compound  case  functional  remark  d_min(Cu–Cu) [Å]  longest Cu–Cu bond [Å]  length of the Cu-Cl bond to the adsorbed species [Å]  length of the Cu-Mo bond to the adsorbed species [Å]
clean (111) surface of copper  surface Cu atom (bonded to 9 Cu, and to Cl and Mo of the adsorbate; level with the adsorbate-free surface's top heavy atom; one of 2 alike) beside reacted MoOCl4 (split into Cl3MoO (on Cu) and Cl (on Cu)), 1.14 nm⁻² coverage  r²SCAN+rVV10  other products may be lower  2.49  2.55  2.38  3.23